Computed values

formula  space group  system  functional  result
ordered Ga₀.₂₅Al₀.₇₅  #12  +3% biaxial strain parallel to (001)  PBE  density of states within about 0.2 eV of the Fermi level 0.399 states/eV per atom; energy relative to the unstrained cell 9.990 meV/atom; mean in-plane stress, positive in tension 3.011 GPa
BiSb5Te9  -  sheet, +2% uniaxial strain along a shortest lattice vector, other dimensions held  WC  hole mass (harmonic mean over directions) 0.782 m_e